Calculated properties

r2SCAN predicts that the neutral V_Au defect in B2 AuZn (periodic cell with 32 atoms) has a N(E) within ~0.4 eV of EF of 0.233 states/eV per atom.
r2SCAN+SOC gives the neutral C_i defect in Zr2W2C3 [R3m] (periodic cell with 28 atoms) a N(E) within ~0.4 eV of EF of 0.326 states/eV per atom.